Calculated properties

SrF2(110) deposited on Ge(110), fit 2
functional: r2SCAN+rVV10 with HSE06 band edges
barrier height for holes going from SrF2 to Ge: -6.90 eV
barrier height for electrons going from Ge to SrF2: 1.50 eV

La2O2Te(101) deposited on YPO4(100)
functional: r2SCAN+rVV10 with HSE06 band edges
barrier height for holes going from La2O2Te to YPO4: 4.39 eV
barrier height for electrons going from YPO4 to La2O2Te: -0.867 eV

MgSc2S4(100) deposited on Cu2ZnSnS4(001)
functional: r2SCAN+rVV10 with HSE06 band edges
barrier height for holes going from MgSc2S4 to Cu2ZnSnS4: -1.66 eV
barrier height for electrons going from Cu2ZnSnS4 to MgSc2S4: -0.383 eV

CaHBr(001) deposited on Ge2Sb2Te5(0001)
functional: r2SCAN+rVV10 with HSE06 band edges
barrier height for holes going from CaHBr to Ge2Sb2Te5: -2.72 eV
barrier height for electrons going from Ge2Sb2Te5 to CaHBr: 2.10 eV

MoSe2(0001) deposited on MgAl2Se4(0001)
functional: r2SCAN+rVV10 with HSE06 band edges
barrier height for holes going from MoSe2 to MgAl2Se4: 0.0230 eV
barrier height for electrons going from MgAl2Se4 to MoSe2: -0.534 eV

Pm-3m SrZrO3(110) on Pca21 HfO2(110)
functional: r2SCAN+rVV10 with HSE06 band edges
barrier height for holes going from SrZrO3 to HfO2: 0.316 eV
barrier height for electrons going from HfO2 to SrZrO3: -0.876 eV

LiCl(100) deposited on KMnF3(100)
functional: r2SCAN+rVV10 with HSE06 band edges
barrier height for holes going from LiCl to KMnF3: -1.79 eV
barrier height for electrons going from KMnF3 to LiCl: 1.03 eV

K2Se3(110) deposited on Cs2TeCl6(111)
functional: r2SCAN+rVV10 with HSE06 band edges
barrier height for holes going from K2Se3 to Cs2TeCl6: 2.23 eV
barrier height for electrons going from Cs2TeCl6 to K2Se3: 0.529 eV

ScPtSb(100) deposited on KBr(100), fit 2
functional: r2SCAN+rVV10 with HSE06 band edges
barrier height for holes going from ScPtSb to KBr: 4.76 eV
barrier height for electrons going from KBr to ScPtSb: 0.0232 eV

CaMg2Sb2(0001) deposited on tetragonal BaTiO3(100)
functional: r2SCAN+rVV10 with HSE06 band edges
barrier height for holes going from CaMg2Sb2 to BaTiO3: 3.38 eV
barrier height for electrons going from BaTiO3 to CaMg2Sb2: 1.27 eV

SiC(110) (F-43m) deposited on GeS(100)
functional: r2SCAN+rVV10 with HSE06 band edges
barrier height for holes going from SiC to GeS: -1.48 eV
barrier height for electrons going from GeS to SiC: -0.943 eV

cubic ZnS(110) deposited on SrV2O6(101)
functional: r2SCAN+rVV10 with HSE06 band edges
barrier height for holes going from ZnS to SrV2O6: 2.41 eV
barrier height for electrons going from SrV2O6 to ZnS: 1.61 eV